Calculated properties

When a substitutional Li impurity at the Zn site ($\mathrm{Li_{Zn}}$) in cesium zinc hydride Cs$_3$ZnH$_5$ (I4/mcm) is calculated with r2SCAN with HSE06 band edges (remark: further charges may be stable), the transition level above valence band (+1/-1) is 1.39 eV and the transition level below conduction band (+1/-1) is 2.32 eV.
We ran HSE on the (110) surface plane of hardystonite (ZnCa$_2$Si$_2$O$_7$) (SiO termination above 2 O, from the bulk band edges) and found that its electron affinity is 1.51 eV.
When a Heusler SnTiRu$_2$(100) slab (Fm$\bar{3}$m) (a half layer of Ru termination above TiSn, from the bulk band edges) is calculated with r²SCAN, the electron affinity is 2.98 eV.
We ran HSE on a random solid solution of HgMgTe (Hg content 37.1%) (F$\bar{4}$3m) and found that its calculated band gap with spin-orbit coupling is 1.55 eV and its calculated gap bowing is 1.10 eV.